CdZnSi2O6 (R3) by PBE → mean electron mass 0.32 electron masses
zinc-blende SiGe (F-43m) by PBE0@PBE → theoretical band gap 1.69 eV [experimental value: Si0.5Ge0.5 (alloy, amorphous): optical gap = 1.43 eV (film, hydrogenated a-Si,Ge:H, about 50 at.% Ge, magnetron sputtered, Tauc plot)]
Sn2SiGeO8 (Pmmm) by r²SCAN → energy of formation -2.03 eV per atom
Sr5V3Fe2O15 (P-3m1) by PBE+U → volume 12.4 Å³ per atom
W4Ti (R-3m) by PET-OMAD-S (machine-learned potential) → lowest optical phonon at the zone centre (negative if imaginary) 151.2 cm⁻¹
LiCO2 (P21/c) by r²SCAN → mean distance from the Li site to its 6 nearest neighbours 2.175 Å
Bi2ScAlO6 (P4/mmm), external pressure of 4 GPa by TPSS → volume 11.7 Å³ per atom
MoS2, ultrathin sheet, +3% in-plane biaxial strain by PET-MAD-S 1.6 (machine-learned potential) (remark: without LO-TO splitting) → top optical phonon 421 cm⁻¹